Simulation summary

The model's 8 O atoms bonded to two Hf and two La in the amorphous HfO2 in a stack of amorphous La2O3 on amorphous HfO2 was studied in PBEsol on HSE06 geometries (remark: atoms' shifts narrowly missed their lab check; one small model of the interface; includes this model's interface dipole), where its average O 1s binding-energy shift in the initial-state approximation, referenced to the mean of the oxygen atoms inside the amorphous La₂O₃ equals 0.76 eV, its minimum initial-state O 1s core-level shift relative to the mean line inside the amorphous La₂O₃ equals 0.59 eV and its max initial-state ΔEB(O 1s) relative to the average EB inside the amorphous La₂O₃ equals 1.02 eV.
Within DFT-r2SCAN, the 11 O atoms (those within 4 Å of the defect) at an O vacancy (charge +2; the missing O was bonded to 1 In and 3 Ga; nearest metals In at 2.0 Å, Ga at 2.3 Å, Ga at 2.5 Å, Ga at 2.6 Å and Ga at 2.9 Å) in indium gallium oxide (amorphous, 1 In per 1 Ga) (remark: not checked against measurements; a learned potential made the glass; without the cell's charged background, about 0.2 eV higher per unit of positive charge) is found to have an average initial-state O 1s core-level binding energy shift relative to the same atoms in the defect-free structure of 0.09 eV.
The 96 O atoms in amorphous InGaZnO4 (cooled at 270 K/ps) (defect-free, quenched sample 2) was studied in DFT-r2SCAN (remark: not checked against measurements; a learned potential made the glass), where its initial-state O 1s core-electron binding energy (CEBE) relative to the mean of all O atoms, averaged across the 4 with bonds to 2 Ga and 1 Zn equals 0.30 eV, its initial-state ΔBE(O 1s), avg. of the 3 atoms bonded to 3 Ga vs. avg. of all O equals 0.64 eV, its initial-state O 1s core-electron binding energy (CEBE) relative to the mean of all O atoms, averaged across the 3 with bonds to 1 Ga and 2 Zn equals -0.21 eV, its initial-state O 1s core-electron binding energy (CEBE) relative to the mean of all O atoms, averaged across the 9 with bonds to 2 In and 1 Ga equals 0.01 eV, its initial-state O 1s core-electron binding energy (CEBE) relative to the mean of all O atoms, averaged across the 3 with bonds to 2 In and 2 Ga equals 0.28 eV and its average initial-state O 1s XPS chemical shift from the overall mean binding energy for the 5 atoms coordinated to 2 In, 1 Ga and 1 Zn equals 0.18 eV.
Within DFT-r2SCAN, the 12 O atoms (those within 4 Å of the defect) at interstitial H (charge -1; as H on metal; nearest metals In at 1.7 Å, Ga at 2.3 Å, In at 3.0 Å, Ga at 3.2 Å and Ga at 3.2 Å) in indium gallium oxide (amorphous, 3 In per 1 Ga) (remark: not checked against measurements; a learned potential made the glass; the structure isn't a minimum in HSE06; usually not the lowest form at this charge; includes a lasting rearrangement of the glass; without the cell's charged background, about 0.2 eV higher per unit of positive charge) is found to have an average initial-state O 1s core-level binding energy shift relative to the same atoms in the defect-free structure of 0.05 eV.